Within r2SCAN ΔSCF on r2SCAN+rVV10 geometries, an O atom (in CHO2; bonded to C, and to Si of the surface) of reacted HCOOH (split into CHO2 (on Si) and H (on O)) on surface of dried amorphous SiO₂, with exposed Si atoms under strain and 1.4 free OH per square nanometre (areal coverage of 0.69 per square nanometer) (remark: its lab check passed, but had no case like this; one small patch, and a learned potential made the glass; the surface is metastable, as it has a lower form; other products may be lower) is found to have an E_B(O 1s) (adsorbate-free surface E_vac = 0, calibrated to one experimental line) of 539.68 eV, a binding energy offset of the oxygen 1s photoemission peak from the substrate's own peak of 1.51 eV, an initial-state part of BE(O 1s) − BE(substrate O 1s) of 1.33 eV and a final-state term of ΔE_B(O 1s) relative to the substrate peak of 0.18 eV.